Calculated properties

Calculations on F-43m TiCoSb(110) on Pmc21 ScAlN2(010) [wurtzite (10-10)] with r²SCAN+rVV10 with HSE06 band edges yield an Ev(TiCoSb) - Ev(ScAlN₂) of 1.66 eV and an Ec(TiCoSb) - Ec(ScAlN₂) of -1.15 eV.
Calculations on I-42d SiO2(100) on P-4m2 AlGaAs2(100) [zincblende (110)] with r²SCAN+rVV10 with HSE06 band edges yield an Ev(SiO₂) - Ev(AlGaAs₂) of -4.22 eV and an Ec(SiO₂) - Ec(AlGaAs₂) of 1.86 eV.